Within HSEsol, BeP2(001) surface in P21/c (film 6.9 angstroms in thickness) (remark: doubtful: it includes the strain energy of another functional's geometry) is found to have a surface formation energy of 1.19 J/m².

Within DFT-r2SCAN, Pb substituting for Ga in Ni2AuGa in P4/mmm (1 in 8) is found to have a ΔE_sub of 1.60 eV.

Rb substituting for Cs in Cs2KNiF6 in Fm-3m (1 in 8) was studied in DFT-PBEsol, where its average DOS within approximately ±0.4 eV of the Fermi level equals 0.287 states/eV per atom, its spin polarisation of the electronic states near the Fermi level equals 93.85 %, its cell spin magnetic moment equals 4 μB and its maximum atom-resolved spin moment equals 0.790 μB.

Au4Pd3 in Immm was studied in TM, where its average DOS within approximately ±0.4 eV of the Fermi level equals 0.709 states/eV per atom.